Computed values

Formula & Symmetry & Functional & Result & experiment \\
\hline
rhombohedral Pt3Ag4 & R-3m & r²SCAN & mass per unit volume 14.95 g/cc; energy relative to competing phases 0 meV per atom; energy of cohesion 4.15 eV atom⁻¹; density of states at the Fermi level 0.37 per eV per atom & - \\
rhombohedral ordered CaTe0.75S0.25 & R3m & r²SCAN & mass per unit volume 2.94 g/cc; energy relative to competing phases 324 meV per atom; energy of cohesion 4.00 eV atom⁻¹ & - \\
tetragonal LiMn2Ni9 & P4/mmm & r²SCAN & mass per unit volume 8.16 g/cc; energy relative to competing phases 32 meV per atom; energy of cohesion 4.26 eV atom⁻¹; density of states at the Fermi level 0.59 per eV per atom & - \\
hexagonal GdCo3B2 & P6/mmm & r²SCAN & mass per unit volume 9.06 g/cc; energy relative to competing phases 36 meV per atom; energy of cohesion 5.47 eV atom⁻¹; density of states at the Fermi level 0.34 per eV per atom & - \\
NaGdBi & I4/mmm & r2SCAN+rVV10 & mass per unit volume 6.57 g/cc; energy relative to competing phases 175 meV per atom; energy of cohesion 3.23 eV atom⁻¹; density of states at the Fermi level 0.32 per eV per atom & - \\
tetragonal ZnIn2Te4 & I-4 & r²SCAN & mass per unit volume 5.56 g/cc; energy relative to competing phases -16 meV per atom; energy of cohesion 2.70 eV atom⁻¹ & density = 5.82 g/cm³ (thiogallate) \\
cubic In8BiAs7 & F-43m & r2SCAN+rVV10 & mass per unit volume 5.86 g/cc; energy relative to competing phases 24 meV per atom; energy of cohesion 3.12 eV atom⁻¹; density of states at the Fermi level 0.00 per eV per atom & - \\
rhombohedral Zn3In2S6 & R3 & r2SCAN+rVV10 & mass per unit volume 4.23 g/cc; energy relative to competing phases 41 meV per atom; energy of cohesion 3.47 eV atom⁻¹ & Zn3In2S6 (hexagonal): density = 4.23 g/cm³ \\